DFT results

According to r2SCAN, iron monophosphide (FeP) (Pnma, no. 62) (at the lattice parameters of FeAs) has a net spin moment of 0.00 μB per atom.

At the PET-OMat-S (machine-learned potential) level, Ga2TeS (R-3m) (-1% biaxial strain in the (10-10) plane) shows an energy relative to the unstrained structure of -0.177 meV atom⁻¹ and an average in-plane normal stress (+ tensile, − compressive) of 0.067 GPa.

According to GLLB-SC, high quartz (silica) (under biaxial strain of +0.8% in the (10-10) plane) (remark: doubtful) has a direction-averaged hole mass m$_{h}$ (harmonic mean) of 3.615 mₑ.

At the PBE level, Pb2ZrHfO6 (Pmm2) (-0.8% uniaxial strain along [001]) shows an energy relative to the unstrained structure of 0.422 meV atom⁻¹ and a tension-positive uniaxial stress of -1.028 GPa.

At the PBEsol level, As2 Ni1 V1 (Pmn2$_{1}$, no. 31) shows a mean atomic volume of 14.3 Å³ per atom.

At the HSE06 level, La1 S8 Sc1 Ta2 (Cm, no. 8) shows a computed band-gap energy of 1.49 eV.

At the PBE level, Cd3 Se2 Te2 Zn1 (P3m1, no. 156) (remark: without LO-TO splitting) shows a maximum zone-center phonon frequency (no LO-TO splitting) of 201 cm^-1.

At the SevenNet-0 (machine-learned potential) level, Be3 Hg1 S4 (P3m1, no. 156) shows a Hill-averaged shear modulus G$_{H}$ of 32.07 GPa, an isotropic Young's modulus in the Voigt–Reuss–Hill (VRH) scheme of 83.13 GPa, a second-order elastic constant C$_{11}$ of 103.8 GPa, a second-order elastic constant C$_{12}$ of 37.25 GPa, a second-order elastic constant C$_{13}$ of 46.97 GPa and a second-order elastic constant C$_{33}$ of 155.4 GPa.